We ran r2SCAN + SOC on hole transport in clinopyroxene zinc metasilicate in C2/c, #15 and found that its Seebeck coefficient at 900 K (doping 1e+18 per cm³) is 861 μV/K, its Seebeck coefficient at 900 K (doping 1e+19 per cm³) is 663 μV/K, its Seebeck coefficient at 900 K (doping 1e+20 per cm³) is 465 μV/K and its Seebeck coefficient at 900 K (doping 1e+21 per cm³) is 269 μV/K. When Eu3AuO6 in P-1 is calculated with PBEsol+U (remark: without LO-TO splitting), the top optical phonon is 630 cm⁻¹. When Cs₃Mo₂O₆F₃ in P6₃/mmc, #194 is calculated with r2SCAN, the energy of formation is -2.55 eV per atom. We ran r2SCAN on pyrochlore bismuth ruthenate and found that its sizes of spin moments (with spin-orbit coupling, Ru) is 0.91 μB. When electrons in the conduction band of Ruddlesden–Popper Ba₃Zr₂O₇ is calculated with r2SCAN + SOC, the Seebeck coefficient at 300 K (doping 1e+18 per cm³) is -483 μV/K, the Seebeck coefficient at 300 K (doping 1e+19 per cm³) is -285 μV/K, the Seebeck coefficient at 300 K (doping 1e+20 per cm³) is -100 μV/K and the Seebeck coefficient at 300 K (doping 1e+21 per cm³) is -33 μV/K. When Pb₂TeO₅ in C2/c, #15 (at T = 300 K) is calculated with r2SCAN, the median free path (heat carriers) is 3.0 nm, the median speed (heat carriers) is 1.8 km/s and the median lifetime (heat carriers) is 2.7 ps. We ran r2SCAN+U on cobalt orthovanadate in Cmc2₁, #36 (at T = 300 K) and found that its lattice thermal conductivity (a) is 6.7 W/(m K), its lattice thermal conductivity (b) is 5.9 W/(m K) and its lattice thermal conductivity (c) is 7.7 W/(m K). We ran HSE06 + SOC on electrons in the conduction band of zinc orthoborate in P1̄, #2 and found that its Seebeck coefficient at 900 K (doping 1e+18 per cm³) is -537 μV/K, its Seebeck coefficient at 900 K (doping 1e+19 per cm³) is -341 μV/K and its Seebeck coefficient at 900 K (doping 1e+20 per cm³) is -159 μV/K. When trivanadium heptoxide in C2/c, #15 is calculated with r2SCAN+U (remark: without LO-TO splitting), the top optical phonon is 1095 cm⁻¹. We ran r2SCAN + SOC on electrons in the conduction band of Ba₂CaGa₂P₄ in C2/m, #12 (remark: The undoped crystal's own electrons and holes change the coefficient by 10 μV/K or more up to 10¹⁸ per cm³ at 600 K and up to 10¹⁹ at 900 K, and the second set's often at heavier doping and lower temperature too. Those values hang on the gap, and on giving electrons and holes the same relaxation time. r2SCAN usually makes a gap too narrow. HSE06 gives these bands a gap of 0.86 eV) and found that its Seebeck coefficient at 300 K (doping 1e+18 per cm³) is -433 μV/K, its Seebeck coefficient at 300 K (doping 1e+19 per cm³) is -245 μV/K, its Seebeck coefficient at 300 K (doping 1e+20 per cm³) is -114 μV/K and its Seebeck coefficient at 300 K (doping 1e+21 per cm³) is -14 μV/K. We ran r2SCAN+U+rVV10 and HSE06 on vanadyl hydroxide in C2/c, #15 and found that its highest polar longitudinal frequency is 3300 cm-1. When electrons in MgZr(SO4)3 in R3c is calculated with HSE06 + SOC, the Seebeck coefficient at 600 K (doping 1e+18 per cm³) is -756 μV/K, the Seebeck coefficient at 600 K (doping 1e+19 per cm³) is -557 μV/K, the Seebeck coefficient at 600 K (doping 1e+20 per cm³) is -358 μV/K and the Seebeck coefficient at 600 K (doping 1e+21 per cm³) is -155 μV/K. We ran r2SCAN on RhZn in Pm3̄m, #221 and found that its mean on site force constant (Rh) is 155 N/m and its mean on site force constant (Zn) is 145 N/m. When holes in CaNb2O6 in Pbam is calculated with HSE06 + SOC, the Seebeck coefficient at 300 K (doping 1e+18 per cm³) is 657 μV/K, the Seebeck coefficient at 300 K (doping 1e+19 per cm³) is 459 μV/K, the Seebeck coefficient at 300 K (doping 1e+20 per cm³) is 264 μV/K and the Seebeck coefficient at 300 K (doping 1e+21 per cm³) is 92 μV/K. When hole transport in Ba₂BiInSe₅ in Cmc2₁, #36 is calculated with r2SCAN + SOC, the highest power factor over relaxation time (300 K) is 9.3 ×10¹⁰ W/(m K² s), the highest power factor over relaxation time (600 K) is 17 ×10¹⁰ W/(m K² s) and the highest power factor over relaxation time (900 K) is 20 ×10¹⁰ W/(m K² s). We ran r2SCAN on Ta4CN in C2/m and found that its highest mode slope is 3.0 cm-1/GPa, its highest mode Gruneisen parameter is 1.26, its least Gruneisen parameter of modes from 50 cm-1 is 1.0 and its bulk modulus is 280 GPa. We ran r2SCAN on GeV₄S₈ in I4̄m2, #119 and found that its nearest neighbours (Ge–S) is 2.27 Å and its nearest neighbours (V–S) is 2.28 Å. When BaSbO2Cl in Cmcm (at 600 K) is calculated with r2SCAN, the lattice thermal conductivity (a) is 1.6 W/(m K), the lattice thermal conductivity (b) is 0.90 W/(m K) and the lattice thermal conductivity (c) is 3.7 W/(m K). When LaYTi₂O₆ in Pmc2₁, #26 is calculated with HSE06, the electronic permittivity is 4.98, the refractive index is 2.23, the birefringence is 0.056, the reflectance below the gap is 0.145 and the electronic polarisability is 16.5 Å³ per formula unit. We ran r2SCAN on DyPtAs in P6₃/mmc, #194 and found that its rms displacement at 298 K (Dy, c) is 0.079 Å, its rms displacement at 298 K (Dy, perpendicular to c) is 0.091 Å, its rms displacement at 298 K (Pt, c) is 0.115 Å, its rms displacement at 298 K (Pt, perpendicular to c) is 0.079 Å, its rms displacement at 298 K (As, c) is 0.097 Å and its rms displacement at 298 K (As, perpendicular to c) is 0.073 Å. We ran r2SCAN on Ca4Al2Si2O11 in C2 (at 300 K) and found that its lattice thermal conductivity is 3.5 W/(m K), its isotopically pure lattice thermal conductivity is 3.5 W/(m K), its lattice thermal conductivity in 100 nm grains is 3.0 W/(m K), its lattice thermal diffusivity is 1.3 mm²/s, its isochoric heat capacity is 2.73 MJ/(m³ K) and its heat capacity weighted anharmonic linewidth percent of frequency is 2.9. When VIrSn in F4̄3m, #216 is calculated with r2SCAN, the strongest infrared line is 195 cm-1, the strongest infrared line's intensity is 1785 km/mol, the total infrared intensity is 2099 km/mol and the highest polar longitudinal frequency is 249 cm-1. When hole transport in BaAu₂Te₂ in I4₁/amd, #141 is calculated with HSE06 + SOC, the highest power factor over relaxation time (with a coefficient of at least 100 microvolt per K, 300 K) is 7.5 ×10¹⁰ W/(m K² s). When Ni₂ScTaO₆ in R3, #146 is calculated with r2SCAN+U, the highest phonon frequency is 784 cm-1, the highest longitudinal phonon frequency at gamma is 784 cm-1, the mean phonon frequency is 358 cm-1, the Debye temperature of the mean phonon frequency is 687 K, the widest phonon gap is 57 cm-1 and the zero point energy is 66.6 meV/atom.